First-principles data

Formula & Case & Theory & Remark & Harmonic Gibbs free energy of adsorption at 10 Pa and 200 °C [eV] & Harmonic Gibbs free energy of adsorption at 10 Pa and 300 °C [eV] & Harmonic Gibbs free energy of adsorption at 10 Pa and 400 °C [eV] \\
\hline
Hdmpd adsorbed on Ru(0001) & Hdmpd: 2,4-dimethyl-1,3-pentadiene & rev-vdW-DF2 & this method missed its lab check on binding energies & -1.12 & -0.80 & -0.50 \\
Al(N(CH3)2)2(acetylacetonate) adsorbed on Al3Sc(111) with mixed Al–Sc termination & acac: acetylacetonate & optB88-vdW//rev-vdW-DF2 & the same calculation in rev-vdW-DF2 missed its lab check on binding energies & -0.55 & -0.21 & 0.12 \\
AlH(CH3)2/IrAl(110) with mixed Al/Ir termination & - & RPBE//rev-vdW-DF2 & the same calculation in rev-vdW-DF2 missed its lab check on binding energies; a bond is so stretched that an adsorbate may be little more than its pieces & -0.85 & -0.59 & -0.34 \\
Cl adatom on Al/Ni-terminated NiAl(110) & - & rev-vdW-DF2 & this method missed its lab check on binding energies & -2.35 & -2.15 & -1.95 \\